At the rev-vdW-DF2 level, cleavage of oxygen from surface-bound HCHO, with CH₂ and O both staying adsorbed, on RuAl(100) terminated by aluminum shows a transition-state C–O bond length for the bond being broken of 2.31 Å, an imaginary frequency of the transition state (magnitude, rigid slab) of 233 cm^-1, a net charge on the adsorbate at the saddle point (Bader partitioning) of -2.14 e and an E_ZPE(TS) − E_ZPE(IS) of -0.09 eV.
According to rev-vdW-DF2, CHOH(a) → CH(a) + OH(a) on the iridium (211) surface has a transition-state C–O bond length for the bond being broken of 2.00 Å, an imaginary frequency of the transition state (magnitude, rigid slab) of 346 cm^-1, a net charge on the adsorbate at the saddle point (Bader partitioning) of -0.42 e and an E_ZPE(TS) − E_ZPE(IS) of -0.05 eV.
According to rev-vdW-DF2, the dissociation of adsorbed CCO into adsorbed C2 and O on O-precovered Ru(0001) (13.8 O atoms per nm²) (1.02 nm² cell) has a transition-state C–O bond length for the bond being broken of 1.85 Å, an imaginary frequency of the transition state (magnitude, rigid slab) of 476 cm^-1, a net charge on the adsorbate at the saddle point (Bader partitioning) of -0.97 e and an E_ZPE(TS) − E_ZPE(IS) of -0.10 eV.
At the rev-vdW-DF2 level, the dissociation of adsorbed CH₃C(CH₃)(O)N into adsorbed CH₃C(CH₃)N and O on Cu(111) shows a transition-state C–O bond length for the bond being broken of 1.86 Å, an imaginary frequency of the transition state (magnitude, rigid slab) of 395 cm^-1, a net charge on the adsorbate at the saddle point (Bader partitioning) of -1.30 e and an E_ZPE(TS) − E_ZPE(IS) of -0.04 eV.
According to rev-vdW-DF2, the reaction cyclo[C(CH3)(O)CHCHCHCH]* → (MeCp)* + O* on Rh(111) has a transition-state C–O bond length for the bond being broken of 1.93 Å, an imaginary frequency of the transition state (magnitude, rigid slab) of 350 cm^-1, a net charge on the adsorbate at the saddle point (Bader partitioning) of -0.66 e and an E_ZPE(TS) − E_ZPE(IS) of -0.04 eV.
According to rev-vdW-DF2, O atom transfer from adsorbed CH₃CCHC(CH₃)O to the Al-terminated θ-CuAl₂(001) surface, leaving CH₃CCHCCH₃* has a transition-state C–O bond length for the bond being broken of 2.04 Å, an imaginary frequency of the transition state (magnitude, rigid slab) of 206 cm^-1, a net charge on the adsorbate at the saddle point (Bader partitioning) of -2.59 e and an E_ZPE(TS) − E_ZPE(IS) of -0.06 eV.
According to rev-vdW-DF2, the reaction CO* → C* + O* on Mo(110) precovered with 12.5 CO per nm² (1.12 nm² cell) (remark: the barrier may be too high, as the path starts above the reactants' lowest state) has a transition-state C–O bond length for the bond being broken of 1.82 Å, an imaginary frequency of the transition state (magnitude, rigid slab) of 427 cm^-1, a net charge on the adsorbate at the saddle point (Bader partitioning) of -1.82 e and an E_ZPE(TS) − E_ZPE(IS) of -0.06 eV.
According to rev-vdW-DF2, the reaction CHCHO* → C2H2* + O* on W(110) has a transition-state C–O bond length for the bond being broken of 1.64 Å, an imaginary frequency of the transition state (magnitude, rigid slab) of 452 cm^-1, a net charge on the adsorbate at the saddle point (Bader partitioning) of -1.73 e and an E_ZPE(TS) − E_ZPE(IS) of -0.04 eV.